Formula; System; Theory; Remark; Potential step (top vacuum minus bottom vacuum) [mV]
a parallel bilayer of GaSe-type AlS on H-MoTe2 midway between AbA BccB and AbA CaaC stacking; sites lettered from the bottom, anions in capitals, strained to a common lattice; HSE06-D3(BJ) on r²SCAN+rVV10 geometries; not checked against measurements; 57.4